| crystal | symmetry | system | functional | result |
|---|---|---|---|---|
| YCu₂Al₅ | Immm | - | r2SCAN | minimum anti-site pair energy 0.84 eV |
| Mo2BeB | Amm2 | (010) surface | r2SCAN | workfunction 4.09 eV |
| MgZn2Se3 | Cc | In on Zn's site | the study of a defect (r2SCAN, against HSE06's band edges, with one trapped carrier's self-interaction removed) | defect formation energy (DFE) with EF at the center of the band gap, under defect-favoring growth conditions -0.01 eV |
| Hf2Ga3C4 | P63/mmc | - | r2SCAN | calculated density 9.29 g/cm3; signed distance to the hull of all other phases (positive above) 282 meV atom⁻¹; E_coh per atom 5.95 eV per atom; total density of states (TDOS) at EF 0.11 per eV per atom |